DFT results

PET-OMat-S (machine-learned potential) predicts that rock-salt InAs (biaxially strained by +2% in the (001) plane) has an energy relative to the unstrained cell of 7.455 meV/atom and a mean in-plane stress, positive in tension of 2.337 GPa. HSE06 gives Ag2GeTe2Se in Cmc21 a mean electron mass of 0.09 electron masses. PBEsol gives TiV5Al2C4 in P3m1 a lowest optical phonon at the zone centre (negative if imaginary) of 83.50 cm⁻¹, a resistivity from phonons at 300 K (in the basal plane) of 15.56 μΩ cm, a resistivity from phonons at 300 K (along c) of 98.78 μΩ cm, an electron-phonon coupling constant λ of 0.224 and an electrons' mean free path at 300 K of 8.739 nm. SevenNet-l3i5 (machine-learned potential) predicts that CdCoCu4O6 in Pmm2 (remark: not the ground state; without LO-TO splitting) has a top optical phonon of 505 cm⁻¹. HSE06 gives Ta3IrNi2 in P4/mmm a calculated band gap of 0.00 eV. r2SCAN gives ScZr2Zn in I-4m2 a resistivity times mean free path, ρλ (in the basal plane) of 14.31 10⁻¹⁶ Ω m² and a resistivity times mean free path, ρλ (along c) of 12.63 10⁻¹⁶ Ω m². HSE06 predicts that Ir3In2Al in P4/mmm (biaxially strained by +1.2% in the (001) plane) (remark: without LO-TO splitting) has a top optical phonon of 364 cm⁻¹. HSE06 gives Rh2Cu in I4/mmm (at the lattice parameters of Au2Cu) a calculated band gap of 0.00 eV.